| compound | symmetry | system | functional | volume [Å³ per atom] |
|---|---|---|---|---|
| PbSb2O6-type nickel antimonate | - | at a pressure of 6 GPa | r²SCAN | 11 |
| monoclinic TiPbAs₂O₈ | C2/m | - | HSE06 | 14 |